According to DFT-PBEsol, a (010) slab of Cd3ZnSSe3 [#8] (8.3 Å slab) has a CBM depth below vacuum of 4.17 eV.

At the DFT (LDA) level, a sheet of HfPtSe4 shows a CBM depth below vacuum of 4.79 eV.

According to PBE+D3(BJ), a sheet of InGaS2 [P-3m1] (2 layers) has a CBM depth below vacuum of 4.66 eV.

According to DFT-PBE, a (10-11) slab of T2-MgAl2C2 [#164] (10.5 Å slab) has a CBM depth below vacuum of 2.02 eV.